First-principles data

[vdW-DF-C09] LaAg8Cu4 (space group C2/m), Au substituting for Ag (14-fold site), 1 in 16 (remark: doubtful: it includes the strain energy of another functional's geometry): substitution energy E_sub = -0.36 eV
[PBEsol] orthorhombic Ba2Ag3Sn5 (space group C222), La(Ba) defect, 1-in-6 replacement: substitution energy E_sub = 0.51 eV
[r2SCAN] WC-type NbN (space group P-6m2), Sn(Nb) defect, 1-in-18 replacement: substitution energy E_sub = 5.43 eV
[AM05] tetragonal Ag2CuAl (space group P4mm), Sn(Al) defect, 1-in-8 replacement (remark: doubtful: it includes the strain energy of another functional's geometry): substitution energy E_sub = 1.00 eV
[HSE06] Nb3S4 (space group P63/m), Sb substituting for Nb, 1 in 12: substitution energy E_sub = 4.37 eV
[rVV10] triclinic W2NCl8 (space group P-1), O(N) defect, 1-in-4 replacement: substitution energy E_sub = -2.05 eV
[PBEsol] rhombohedral La3Ag2Al7 (space group R-3m), Cu(Ag) defect, 1-in-8 replacement: substitution energy E_sub = 0.08 eV
[SevenNet-0 (machine-learned potential)] triclinic Pd13Si2 (space group P-1), Bi(Si) defect, 1-in-4 replacement: substitution energy E_sub = 1.60 eV
[SCAN+rVV10] B20 NiSi (space group P213), Nb(Si) defect, 1-in-16 replacement (remark: doubtful: it includes the strain energy of another functional's geometry): substitution energy E_sub = 0.25 eV
[HSE06] ScHfIr2 (space group P4/mmm), Ag substituting for Ir, 1 in 16: substitution energy E_sub = 2.10 eV
[r2SCAN] tetragonal MgLaCuGa2 (space group I-4m2), Pb(Mg) defect, 1-in-5 replacement: substitution energy E_sub = 0.06 eV
[r²SCAN+SOC] tetragonal Ga4GeSb2Te (space group I-42m), Cd(Ga) defect, 1-in-16 replacement (remark: doubtful: it includes the strain energy of another functional's geometry): substitution energy E_sub = 0.64 eV
[r2SCAN] hexagonal La3CrAlS7 (space group P63), As(S) defect (site 1 of 3), 1-in-14 replacement: substitution energy E_sub = 2.33 eV
[HSE06] fluorite-type PtSn2 (space group Fm-3m), Al substituting for Pt, 1 in 8 (remark: doubtful: it includes the strain energy of another functional's geometry): substitution energy E_sub = 2.43 eV
[PBEsol] Zr8C5N3 (space group R-3m), O substituting for N, 1 in 6: substitution energy E_sub = -1.85 eV
[rev-vdW-DF2] trigonal Sn3GeSSe7 (space group P3m1), Bi(Se) defect (site 6 of 7), 1-in-21 replacement (remark: doubtful): substitution energy E_sub = 0.81 eV